Pt2Cu5Au2 (space group C2/m) by r²SCAN -> Re(ε) at 633 nm -9.7, absorptive part ε_2 of the complex permittivity for 633 nm light 16